Simulation summary

Task: estimate the r²SCAN+rVV10 with HSE06 band edges result for a Co(0001) (P63/mmc)/Ca5P3O12F(0001) (P63/m) stack (remark: this method failed a lab check: a barrier's change between two metals on one substrate).
Answer: Ec − EF at the interface 3.46 eV and EF − Ev at the interface 4.09 eV

Q: What does r²SCAN+rVV10 with HSE06 band edges give for Pd(001) deposited on BaO(001) (rock salt type)?
A: The Ec − EF at the interface is 1.57 eV.

Q: What does r²SCAN+rVV10 with HSE06 band edges give for Ni(111) deposited on NaF(001) (rock salt type)?
A: The Ec − EF at the interface is 4.02 eV.

Task: estimate the r²SCAN+rVV10 with HSE06 band edges result for an Al(110) (Fm-3m)/BaCl2(001) (Pnma) stack (remark: this method failed a lab check: a barrier's change between two metals on one substrate).
Answer: Ec − EF at the interface 2.24 eV and EF − Ev at the interface 4.01 eV

Q: What does r²SCAN+rVV10 with HSE06 band edges give for a Mg(10-10) (P63/mmc)/Zn3Mo2O9(001) (P21/m) stack (remark: this method failed a lab check: a barrier's change between two metals on one substrate)?
A: The Ec − EF at the interface is 0.875 eV and the EF − Ev at the interface is 3.53 eV.

Q: What does r²SCAN+rVV10 with HSE06 band edges give for Al3Sc(111) deposited on LaAlO3(10−10) (rhombohedral perovskite type)?
A: The Ec − EF at the interface is 1.22 eV.

Q: What does r²SCAN+rVV10 with HSE06 band edges give for monolayer SnSe contacted by Ti3C2Cl2 (remark: this method failed a lab check: a barrier's change between two contacts, against spectra)?
A: The Ec − EF at the interface is 1.27 eV and the EF − Ev at the interface is 0.275 eV.

Q: What does r²SCAN+rVV10 with HSE06 band edges give for monolayer SnS on Re(0001) (remark: the sheet didn't stay whole; this method failed a lab check: a barrier's change between two contacts, against spectra)?
A: The Ec − EF at the interface is 1.08 eV and the EF − Ev at the interface is 1.06 eV.

Task: estimate the r²SCAN+rVV10 with HSE06 band edges result for a PtTe2(0001) (P-3m1)/NdNbO4(010) (C2/c) stack (remark: this method failed a lab check: a barrier's change between two metals on one substrate; 4f levels left out).
Answer: Ec − EF at the interface 1.83 eV and EF − Ev at the interface 3.35 eV

Task: estimate the r²SCAN+rVV10 with HSE06 band edges result for Fm-3m Pt(100) on R-3m LiCoO2(10-14), fit 2 (remark: this method failed a lab check: a barrier's change between two metals on one substrate).
Answer: Ec − EF at the interface 1.95 eV and EF − Ev at the interface 2.30 eV

Task: estimate the r²SCAN+rVV10 with HSE06 band edges result for a Sr(10-11) (P63/mmc)/CaO(100) (Fm-3m) stack (remark: this method failed a lab check: a barrier's change between two metals on one substrate).
Answer: Ec − EF at the interface 0.905 eV and EF − Ev at the interface 4.41 eV

Q: What does r²SCAN+rVV10 with HSE06 band edges give for a TaN(11-20) (P-62m)/TiO2(100) (P42/mnm) stack (remark: this method failed a lab check: a barrier's change between two metals on one substrate)?
A: The Ec − EF at the interface is 0.548 eV and the EF − Ev at the interface is 2.83 eV.

Q: What does r²SCAN+rVV10 with HSE06 band edges give for a Zr(10-10) (P63/mmc)/CdTe(110) (F-43m) stack (remark: this method failed a lab check: a barrier's change between two metals on one substrate)?
A: The Ec − EF at the interface is 0.00461 eV and the EF − Ev at the interface is 1.29 eV.

Task: estimate the r²SCAN with hybrid band edges result for amorphous Be0.6Ta0.4O1.6 on GaN (remark: a learned potential made the glass; this method failed a lab check: barrier for electrons).
Answer: conduction band offset (insulator relative to the semiconductor) 1.81 eV

Task: estimate the r²SCAN+rVV10 with HSE06 band edges result for a ZrRh3(110) (Pm-3m)/Rb2O(110) (Fm-3m) stack, fit 2 (remark: this method failed a lab check: a barrier's change between two metals on one substrate).
Answer: Ec − EF at the interface 0.552 eV and EF − Ev at the interface 2.19 eV

Q: What does r²SCAN+rVV10 with HSE06 band edges give for a Cu(100) (Fm-3m)/AlGaAs2(001) (P-4m2) [zincblende (100)] stack (remark: this method failed a lab check: a barrier's change between two metals on one substrate)?
A: The Ec − EF at the interface is 0.973 eV and the EF − Ev at the interface is 0.777 eV.

Task: estimate the r²SCAN with HSE06 band edges result for Er3Si5 on AlAs(110) (remark: this method failed a lab check: a barrier's change between two contacts on one III–V crystal; this method failed a lab check: a barrier's change between two nitrides or other such compounds on Si or Ge; 4f levels left out).
Answer: Ec − EF at the interface 0.644 eV and EF − Ev at the interface 1.35 eV

Q: What does r²SCAN+rVV10 with HSE06 band edges give for a Sc3InN(100) (Pm-3m)/Cu2CdSnTe4(001) (I-42m) stack (remark: this method failed a lab check: a barrier's change between two metals on one substrate)?
A: The Ec − EF at the interface is 0.478 eV and the EF − Ev at the interface is 0.0343 eV.

Task: estimate the r²SCAN+rVV10 with HSE06 band edges result for a NbN(100) (Fm-3m)/BN(0001) (P63/mmc) stack (remark: this method failed a lab check: a barrier's change between two metals on one substrate).
Answer: Ec − EF at the interface 1.20 eV and EF − Ev at the interface 4.32 eV

Task: estimate the r²SCAN+rVV10 with HSE06 band edges result for a Nb(110) (Im-3m)/InSb(110) (F-43m) stack (remark: this method failed a lab check: a barrier's change between two metals on one substrate).
Answer: Ec − EF at the interface -0.459 eV and EF − Ev at the interface 0.547 eV

Q: What does r²SCAN+rVV10 with HSE06 band edges give for a Ti4O5(100) (I4/m)/ZnSe(111)A (F-43m) stack (remark: this method failed a lab check: a barrier's change between two metals on one substrate)?
A: The Ec − EF at the interface is 0.638 eV and the EF − Ev at the interface is 1.70 eV.

Q: What does r²SCAN+rVV10 with HSE06 band edges give for a Sr2Nb5O9(001) (P4/mmm)/GaAs(100) (F-43m) stack, fit 2 (remark: this method failed a lab check: a barrier's change between two metals on one substrate)?
A: The Ec − EF at the interface is 0.612 eV and the EF − Ev at the interface is 0.694 eV.

Task: estimate the r²SCAN+rVV10 with HSE06 band edges result for monolayer GeSe on W(110) (remark: the sheet didn't stay whole; this method failed a lab check: a barrier's change between two contacts, against spectra).
Answer: Ec − EF at the interface 0.841 eV and EF − Ev at the interface 1.03 eV

Q: What does r²SCAN+rVV10 with HSE06 band edges give for Fm-3m Cu(111) on P-3m1 Ho2O2Se(0001) (remark: this method failed a lab check: a barrier's change between two metals on one substrate; 4f levels left out)?
A: The Ec − EF at the interface is 1.64 eV and the EF − Ev at the interface is 1.32 eV.